Calculated properties

rev-vdW-DF2 predicts that Ir(Me-amd)(CO)2 adsorbed on Ir(111) precovered with 11.2 Al per nm² (1.61 nm² cell, Me-amd: N,N'-dimethylacetamidinate) (remark: the surface itself rearranges; an adsorbed state may be short-lived; the search may have missed a lower arrangement of the layer) has a d<sub>min</sub>(Ir–Al), adsorbate Ir to surface Al of 2.61 angstrom, a d<sub>min</sub>(N–Al), adsorbate N to surface Al of 1.96 angstrom, a maximum C-N bond length within the adsorbate of 1.50 angstrom, a maximum Ir-C bond length within the adsorbate of 2.35 angstrom, a C-C bond length of the adsorbed species of 1.52 angstrom and a C–O bond length in the adsorbate of 1.16 angstrom.